Simulation summary

r2SCAN+rVV10 predicts that ZnIn2Cl8 in C2/m has a hole density of states mass of 5.7 m_e, an effective density of valence states at 300 K of 3.4e+20 per cm³ and a distance to the next valence band of 0.05 eV.

r2SCAN+rVV10 predicts that C14H8N2O6U in P-1 has a hole density of states mass of 12 m_e, an effective density of valence states at 300 K of 1e+21 per cm³ and a distance to the next valence band of 0.42 eV.

r2SCAN+rVV10 gives YS2Br2 in P-1 a hole density of states mass of 20 m_e, an effective density of valence states at 300 K of 2.2e+21 per cm³ and a distance to the next valence band of 0.42 eV.

r2SCAN+rVV10 gives CaSbS2Br in C2/m a hole density of states mass of 2.6 m_e, an effective density of valence states at 300 K of 1e+20 per cm³ and a distance to the next valence band of 0.25 eV.

r2SCAN+rVV10 predicts that Bi2GaS4Cl in C2/m has a hole density of states mass of 1.2 m_e, an effective density of valence states at 300 K of 3.4e+19 per cm³ and a distance to the next valence band of 0.19 eV.

r2SCAN+rVV10 predicts that CdIn2Cl2F2 in C2/m has a hole density of states mass of 2.9 m_e, an effective density of valence states at 300 K of 1.2e+20 per cm³ and a distance to the next valence band of 0.55 eV.

r2SCAN+rVV10 predicts that RhIrCl6 in C2 has a hole density of states mass of 3.1 m_e, an effective density of valence states at 300 K of 1.4e+20 per cm³ and a distance to the next valence band of 0.09 eV.

r2SCAN+rVV10 gives C2H7NaO4S2 in Pna2_1 a hole density of states mass of 5.9 m_e, an effective density of valence states at 300 K of 3.6e+20 per cm³ and a distance to the next valence band of 0.00 eV.

r2SCAN+rVV10 gives AlH2P3O10·2H2O in P2/c a hole density of states mass of 6.1 m_e, an effective density of valence states at 300 K of 3.8e+20 per cm³ and a distance to the next valence band of 0.03 eV.

r2SCAN+U+rVV10 gives CoSbO2I in P2_1/m a hole density of states mass of 3.1 m_e, an effective density of valence states at 300 K of 1.4e+20 per cm³ and a distance to the next valence band of its spin of 0.04 eV.

r2SCAN+U+rVV10 predicts that vanadium(IV) fluoride (VF4) in Pmna has a hole density of states mass of 18 m_e, an effective density of valence states at 300 K of 1.9e+21 per cm³ and a distance to the next valence band of its spin of 2.17 eV.

r2SCAN+rVV10 gives YS2Cl2 in P-1 a hole density of states mass of 10 m_e, an effective density of valence states at 300 K of 8.1e+20 per cm³ and a distance to the next valence band of 0.58 eV.

r2SCAN+rVV10 gives BeSn2F6 in C2/c a hole density of states mass of 8.5 m_e, an effective density of valence states at 300 K of 6.2e+20 per cm³ and a distance to the next valence band of 0.00 eV.

r2SCAN+rVV10 gives Bi3SbSe6 in P2_1/m a hole density of states mass of 2.3 m_e, an effective density of valence states at 300 K of 8.5e+19 per cm³ and a distance to the next valence band of 0.07 eV.

r2SCAN+rVV10 predicts that CaMg2I6 in C2/m has a hole density of states mass of 1.6 m_e, an effective density of valence states at 300 K of 5.3e+19 per cm³ and a distance to the next valence band of 0.01 eV.

r2SCAN+rVV10 predicts that PdBrCl3 in P1 has a hole density of states mass of 6.2 m_e, an effective density of valence states at 300 K of 3.9e+20 per cm³ and a distance to the next valence band of 0.26 eV.